formula & symmetry & system & functional & remark & result \\
\hline
AlN (aluminium nitride) & - & Ge$_{Al}$-Mg$_{Al}$ associate, most favourable atomic arrangement for each defect charge & DFT (r2SCAN) & the pair may not be bound; not checked against measurements & relaxation volume for q = -2, E$_F$ at the VBM 14.5 Å^3; charge-state -2 relaxation volume, Fermi level pinned to the conduction band edge 1.0 Å^3; linear strain dependence of the formation energy under in-plane biaxial tension on (001), defect charge -2, Fermi level pinned at the valence band edge -379 meV/%; minimum ∂E$_{form}$/∂ε over orientations, uniaxial tension along [100] with lateral relaxation, charge state -2, Fermi level at E$_v$ -142 meV/%; upper limit over orientations of the formation energy vs. tensile strain slope, uniaxial stress along [100], charge -2, Fermi energy at the valence band edge -131 meV/% \\
alpha-quartz SiO2 & P3221 & Al on Si's site next to interstitial Li, charge 0, atom: Al with 4 O at 1.70 to 1.77 Å and 1 Li at 2.60 Å, part of the defect & DFT (r2SCAN) & - & ground-state Bader charge of Al 2.49 e \\
C (carbon) & Fd$\bar{3}$m & Y$_{C}$, charge 0, spin 1/2, about Cs symmetry, nucleus: C with 4 C at 1.50 to 1.56 Å, 2.16 Å from the atom with the most spin, mean of 2 alike & DD-PBE0 on HSE06 geometries & - & ¹³C isotropic hyperfine parameter a$_{iso}$ 8.42 MHz; anisotropic ¹³C HFC A$_{aniso}$ (A∥ = A$_{iso}$ + 2A_aniso) 1.52 MHz; spin density integrated over the atom's Voronoi cell 0.010 electrons \\
monoclinic hafnium(IV) oxide & P2$_1$/c & Si$_{Hf}$-Sn$_{Hf}$ associate, charge +1, spin 1/2, about C1 symmetry, nucleus: Si with 4 O at 1.64 to 1.67 Å, part of the defect, 2.84 Å from the atom with the most spin & DD-PBE0 on HSE06 geometries & the isotropic part lacks core polarization & Fermi-contact hyperfine coupling a for silicon-29 15.9 MHz; b(²⁹Si) (A∥ = a + 2b) -0.61 MHz \\
the reaction SiH3OC(CH3)(CHC(CH3)(O))* → acac* + SiH3* on Pt(111) & - & acac: acetylacetonate & rev-vdW-DF2 & this method missed its lab check; the path may rise further; it probably has a faster way to split; only an estimate, as no saddle converged; further bonds break past the saddle & E$_{TS}$ relative to the gas-phase reactant -1.19 eV \\
VN (vanadium(III) nitride) & P$\bar{6}$m2 & Re$_{i}$ & optB86b-vdW on r2SCAN geometries & not checked against measurements; it pushes an atom of V off its site & E$_{sol}$(Re) vs. bulk Re 11.36 eV \\
excess sulfur atom in a-Ti$_{37}$Al$_{27}$C$_{36}$ & - & in one cell, at the highest saddle of the easiest endless path, with nearby atoms Al 2.39, Al 2.41, Ti 2.45, Ti 2.45, Ti 2.55, Al 2.74 Å away, without zero-point energy & PBEsol on rescaled r2SCAN geometries & not checked against measurements; for H in metallic glasses such barriers are mostly above the measured ones; a learned potential made the glass & overall activation barrier per atom for permeation from triplet S$_2$ in the gas phase -0.23 eV \\
amorphous indium-gallium oxide (2:1 In:Ga) & - & O atom (bonded to 2 In and 1 Ga; to 4 In without the defect; 2.20 Å from the defect) at interstitial H (charge -1; as a hydroxyl; nearest metals In at 2.5 Å, Ga at 2.7 Å, In at 2.8 Å, In at 2.8 Å and Ga at 2.9 Å) & LAK on r2SCAN geometries & such values missed their lab check; a learned potential made the glass; it may ionize in a larger cell; metals trap two of the electrons, and in HSE06 such forms are almost never as stable as charge +1; includes a lasting rearrangement of the glass & oxygen-17 quadrupolar coupling C_Q 3.15 MHz \\
bare In0.5Ga0.5As(110) & - & etch step *GaCl2 + HCl(g) → *GaCl2-Cl + H (on 1 As), where Cl is shared with Ga (HCl splitting its H-Cl bond; once the site has reacted with 2 HCl), 1.46 nm² cell & HSE06-D3(BJ)//r2SCAN+rVV10 & its k-points omit Γ, so the gap may be too wide; the alloy is an ordered stand-in; the molecule first splits at other atoms; the reference surface relaxed to a lower form; the saddle covers only a later part of the step; the site starts with other ligands than the equation's & calculated band gap of the thin slab at the transition state, including surface states 1.82 eV \\
self-supporting (101)-cut sheet of tetragonal anatase (I41/amd) TiO$_2$ made up of 6 layers of cations & - & (2×1) slab cell, clean, 1 La-for-Ti and 1 F-for-O substitutions per 39 Å² surface unit cell, dopants in the surface cation plane & one-shot HSE06 on r2SCAN+rVV10 orbitals and geometries & the same calculation in r2SCAN+rVV10 missed its lab check & E$_{seg}$(La) relative to mid-slab sites (negative if the segregated site is preferred) -1.673 eV per La \\
bare Ag(111) & - & ordered monolayer of the carboxylic acid C12H24O2 (R-COOH → RCOO* + ½ H2, R = undecyl), 4.63 molecules per nm², 1 per cell & optB88-vdW on rev-vdW-DF2 geometries & this kind of calculation missed its lab check; such changes were mostly too negative; noisy by about 0.05 eV & coating-induced work function change -0.51 eV \\
PtAl$_2$ (platinum dialuminide) & Fm$\bar{3}$m & Cu diffusing by the vacancy mechanism, occupying the Al lattice site, associated with a missing Al atom & RPBE on r2SCAN geometries & not checked against measurements; activation energies built on it missed their lab check & migration energy for three-dimensional diffusion 0.81 eV; peak energy of the highest impurity–vacancy exchange step, measured from the most strongly bound impurity–vacancy pair 0.56 eV \\
an adlayer of CH3 on Al/Cu-terminated θ-CuAl2(101) & - & 1.41 nm² cell & RPBE//rev-vdW-DF2 & not checked against measurements & average binding energy per adsorbate at 0.7 per nm², with negative meaning bound -1.79 eV; average binding energy per adsorbate at 2.8 per nm², with negative meaning bound -1.77 eV; average binding energy per adsorbate at 4.3 per nm², with negative meaning bound -1.75 eV; average binding energy per adsorbate at 5.7 per nm², with negative meaning bound -1.63 eV; average binding energy per adsorbate at 7.1 per nm², with negative meaning bound -1.52 eV \\
m-ZrO$_2$ (space group P21/c) with substitutional V at 12.5% of cation sites and N at 6.25% of anion sites & - & stress-free, Zr$_{28}$V$_4$O$_{60}$N$_4$ SQS supercell, one configuration & r2SCAN+rVV10 & - & average bond distance of Zr to its bonded neighbors 2.132 Å \\
amorphous indium-gallium oxide (1:5 In:Ga) & - & In atom (neighbours O at 2.13, 2.13, 2.13, 2.14, 2.25 and 2.35 Å; nearest metal Ga at 3.15 Å; 4.86 Å from the defect) at an O vacancy holding one H (charge 0; as H on metal; the missing O was bonded to 1 In and 2 Ga; nearest metals Ga at 1.7 Å, In at 1.9 Å, Ga at 2.3 Å, Ga at 3.3 Å and In at 3.4 Å) & HSE06 on r2SCAN geometries & not checked against measurements; a learned potential made the glass; this method's Ga and In couplings were 30 to 70% too small in two measured radicals; the isotropic part lacks core polarization; this form is never the stable one in HSE06 & isotropic hyperfine parameter a for In-115 95.0 MHz; smallest-magnitude principal value of the ¹¹⁵In hyperfine tensor 92.0 MHz; principal hyperfine parameter A$_{ii}$ of ¹¹⁵In (second largest in magnitude) 92.0 MHz; largest-magnitude principal value of the ¹¹⁵In hyperfine tensor 101 MHz \\
InGaZnO4 (R3m) with Te on 11.1% of the Ga sites (1.4×10²¹ cm⁻³) & - & crystal with Ga and Zn in separate layers, periodic array of neutral dopants, at the undoped r2SCAN lattice, lowest competing form, site symmetry 1 & DFT (r2SCAN) & not checked against measurements & energy relative to the preferred form with site symmetry m 0.28 eV; average Te nearest-neighbor distance 2.057 Å; shortest bond length around Te 2.009 Å; longest bond length around Te 2.073 Å; off-centre displacement of tellurium 0.37 Å \\
H interstitial near the o-Hf$_{0.5}$Zr$_{0.5}$O$_2$(100)/a-Al$_2$O$_3$ interface & - & within amorphous Al$_2$O$_3$, 1.4 Å off interface 1, attached to 1 O in charge state q = +1, to 1 Hf and 1 Zr in charge state q = -1 & hybrid DFT (HSE06) & one site in one model; its depth differs with its charge & net spin moment, q = -1 0.00 Bohr magnetons; nearest-neighbour distance of the H atom (H–Hf), q = -1 1.935 Å; net atomic charge on the H atom from IAO population analysis, charge state -1 -0.26 e \\
gaseous TiCl3(NEtMe) & - & name: trichloro(ethylmethylamido)titanium & binary-encounter-Bethe (BEB) theory on G0W0 levels//ωB97X-D3(BJ) & not checked against measurements & peak total electron-impact ionisation cross-section 24.6 Å²; incident electron energy at maximum ionization cross section 72 eV \\
gaseous SnH3(hmds) & - & name: (bis(trimethylsilyl)amido)trihydridotin & ωB97M-V//ωB97X-D3(BJ) & not checked against measurements & VIE 8.54 eV; adiabatic ionization potential 7.95 eV; AEA 0.12 eV; anion vertical detachment energy 1.90 eV \\
H_i in a-In-Ti-O (In:Ti = 5:1) & - & charge +1, hydroxyl O bonded to In at 2.21 and 2.24 Å, next O at 1.97 Å from H & DFT (r2SCAN) & a learned potential made the glass; this method's wavenumbers just missed their lab check & ω(O-H), harmonic stretch 3534 cm⁻¹; d(O–H) 0.975 Å; Q$_B$(H) 0.57 e \\
clean Si(111)-2×2 with adatoms & - & band of the antisymmetric deformation of SiH3 bonded to Si (4 modes per cell) at the reacting site after the step Si2H6(g) → SiH3* + SiH3* (at an adatom and the nearest rest atom (bare Si and bare Si)), cell area 1.5 nm² & rev-vdW-DF2 & not checked against measurements; the product may have lower forms & absolute IR intensity A per cell (E-field perpendicular to the surface) 0.4 km/mol \\
amorphous gallium-zinc oxide (1:1 Ga:Zn) & - & O atom (neighbours Ga at 1.93 Å (which has 4 O), Ga at 1.94 Å (4 O), Ga at 1.97 Å (4 O), Zn at 2.20 Å (4 O); 1.89 Å from the defect) at an O vacancy (charge +2; the missing O was bonded to 2 Ga and 1 Zn; nearest metals Ga at 1.7 Å, Ga at 2.0 Å, Zn at 2.3 Å, Ga at 2.6 Å and Ga at 2.7 Å), spectral broadening 1 eV, measured ZnO peak used as the energy calibration standard & r2SCAN with half a core hole & not checked against measurements; a learned potential made the glass & peak absorption cross section at the oxygen K edge (1st peak out of 3) 1.19 Mb; cross section at the 2nd of 3 maxima in the O K-edge NEXAFS 1.51 Mb; oxygen K-edge X-ray absorption cross section at peak 3 of 3 0.67 Mb \\
TiSi$_2$ (titanium disilicide) & Cmcm & isolated 0.71 nm thick (001) slab, 4-layer slab at 300 K, current in the [100] direction & RPBE on rescaled r2SCAN geometries & not checked against measurements & width-normalized ballistic conductance at ΔE$_F$ = -0.2 eV 4.77 G₀/nm; width-normalized ballistic conductance at ΔE$_F$ = -0.1 eV 4.56 G₀/nm; width-normalized ballistic conductance at ΔE$_F$ = +0.1 eV 4.18 G₀/nm; width-normalized ballistic conductance at ΔE$_F$ = +0.2 eV 3.29 G₀/nm \\
Co(CH$_2$CHCH$_2$)(CO)$_3$* → Co(CH$_2$CHCH)(CO)$_3$* + H* on Co/Si-terminated CoSi(100) with 3.8 preadsorbed CO per nm² & - & surface cell area 1.56 nm² & optB88-vdW//rev-vdW-DF2 & the same calculation in rev-vdW-DF2 missed its lab check on clean surfaces' barriers & energy barrier for the surface reaction from the adsorbed initial state 1.21 eV; E$_{TS}$ − E(separately adsorbed products) 1.34 eV; E$_{TS}$ relative to the gas-phase reactant -0.96 eV \\
aqueous-phase Si–H bond breaking induced by OH⁻ in the SiH(GeH$_3$)F–H cluster representing SiGe & - & associative pathway, 3 additional explicit waters, etchant concentration 1 mol/L & DLPNO-CCSD(T)/CBS//B3LYP-D4 plus ωB97M-V/SMD solvation & this method missed its lab check; the change with temperature is unreliable; rough, as its top isn't a saddle & lg(k/s⁻¹) per bond from Eyring theory at 80 °C and c(etchant) = 1 mol/L 5.8 \\
Pt(111)/w-Al$_{0.67}$Sc$_{0.33}$N(0001)/Pt(111) capacitor in short circuit & - & 8 cation planes thick, ordered alloy with zigzag chains of the rarer cation, fcc Pt strained to fit the film, abrupt single-domain model, with Nb in place of the metal of the electrode's first plane at its top interface, polarized away from the top interface, planes counted from the interface that the polarization points away from & r2SCAN+rVV10 & not checked against measurements; an electrode reconstructed & mean Bader charge per cation in cation plane 1 2.17 e; mean Bader charge per cation in cation plane 2 2.23 e; mean Bader charge per cation in cation plane 3 2.23 e; mean Bader charge per cation in cation plane 4 2.22 e; mean Bader charge per cation in cation plane 5 2.22 e; mean Bader charge per cation in cation plane 6 2.23 e \\
amorphous Na2Si2O5 & - & reaction Na-O + NH3 → Na-NH2 + H-O of one molecule with one Na-O bond, at one 2.27 Å bond picked for a low transition state, with the attacked Na bonded to 4 O, and the leaving O to 1 Si and 3 Na at angles of 88°, 120° and 139° to the bond & transition-state theory on r2SCAN+rVV10 & not checked against measurements; a learned potential made the glass; other bonds change too; may be several orders of magnitude too high; the search is unsure in glasses with a metal; rough, as the saddle's unstable mode wasn't resolved; includes a lasting rearrangement of the glass; a higher saddle may lie on the way; no tunnelling or back reaction & log10 of the reaction rate per bond in s⁻¹ at 25 °C, in equilibrium with the gas at 1 bar -6.5 \\
amorphous InGaZnO4 of low density (5.24 g/cm³) & - & O atom (neighbours Ga at 1.83 Å (which has 3 O), Ga at 1.86 Å (5 O), Zn at 1.99 Å (5 O); 2.77 Å from the defect) at an O vacancy with one H 2.5 Å away (charge 0; as H on metal; the missing O was bonded to 1 Ga and 2 Zn; the metals nearest to the vacant site are Ga at 1.7 Å, Zn at 1.8 Å, Zn at 2.2 Å, Ga at 3.5 Å and Zn at 3.6 Å) & DFT (r2SCAN) & a learned potential made the glass; this form is never the stable one in HSE06 & s contribution to the local spin moment in the PAW sphere 0.005 electrons; on-site p spin magnetisation within the PAW radius 0.061 electrons \\
4H-carborundum & - & N$_{C}$-N$_{i}$ associate, at the k site of C, total magnetic moment 0 μ_B for q = +2 and 1 μ_B for q = +1 & hybrid DFT (HSE06) & the pair isn't bound at some charges; such energies were too low in their lab check & classical (Franck-Condon) emission energy for radiative electron capture at charge +2 2.18 eV; vertical photoionization energy for hole emission from charge state +2 0.96 eV \\
(0001) surface of β-Si$_3$N$_4$ with OH and NH coverages of 6.0 and 6.0 nm⁻² & - & ordered monolayer of the aminosilane C15H33NSi (O-H* + R-SiMe2(NMe2) → O-SiMe2R* + HNMe2, R = undec-10-enyl), 2 × 10¹⁴ molecules/cm², 1 per cell & BEEF-vdW on rev-vdW-DF2 geometries & not checked against measurements; the uncoated surface has a lower, rebuilt form & average reaction energy per adsorbate (uncoated surface and gas as reference, negative = favourable) -1.50 eV \\
the reaction BH2OC(CF3)(CHC(CF3)(O))* → BHOC(CF3)(CHC(CF3)(O))* + H* on Ir(111) & - & - & harmonic transition-state theory on rev-vdW-DF2 & this method missed its lab check on barriers; the path may not begin at the reactant's pose; no saddle was found on the path & 300 °C reverse rate constant per site at unit coverages, log10(k/s⁻¹) 10.9 \\
non-crystalline GeO$_2$ & - & reaction Ge-O + NH3 → Ge-NH2 + H-O of one molecule with one Ge-O bond, at one typical 1.76 Å bond, attacked Ge bonded to O at 1.74, 1.75, 1.76 and 1.77 Å, leaving O bonded to 2 Ge at 126° to the bond & r2SCAN on r2SCAN+rVV10 geometries & the same calculation in r2SCAN+rVV10 missed its lab check on reaction energies; a learned potential made the glass; other bonds change too; the attacked bond doesn't fully break & energy change on reaction, starting from the free gas and the gas-free glass (negative when favoured) 0.25 eV \\